Simulation summary

Calculations on CuAg (P-6m2, hexagonal) with vdW-DF3-opt1 yield a cell volume per atom of 14 Å³/atom.
With SevenNet-0 (machine-learned potential), we obtain for Ga2SSe2 (Cm, monoclinic) a ΔEf of -0.6 eV/atom.
Calculations on Nb2AlN (R-3m, rhombohedral) with SevenNet-0 (machine-learned potential) (remark: doubtful: it relaxed to a cell whose proportions differ from the given one's by over 8%; without LO-TO splitting) yield a highest Γ-point phonon frequency of 577 cm-1.
Calculations on ordered CdS0.5Te0.5 (Pmn21, orthorhombic) (under 1 GPa) with DD-PBE0 yield a calculated band-gap energy of 1.3 eV.
Calculations on Zr2Ge (I4/mcm, tetragonal) with HISS yield a DOS within ~0.2 eV of EF of 0.385 states/eV per atom, a G_Hill of 105.0 GPa, an isotropic Young's modulus in the Voigt–Reuss–Hill (VRH) scheme of 250.6 GPa, an elastic tensor component C11 of 266.9 GPa, an elastic tensor component C12 of 70.75 GPa and an elastic tensor component C13 of 70.22 GPa.
With DFT-r2SCAN, we obtain for In2Ga3As2Sb3 (R3m, rhombohedral) (+1% (10-10) biaxial strain) a cell volume per atom of 29 Å³/atom.
With SOGGA, we obtain for MgCdSe2 (Cm) a cell volume per atom of 27 Å³/atom.
Calculations on Mg4RhAg (P4/mmm, tetragonal) (under 4.5 GPa) with PET-OMAD-S (machine-learned potential) (remark: without LO-TO splitting) yield a highest Γ-point phonon frequency of 360 cm-1.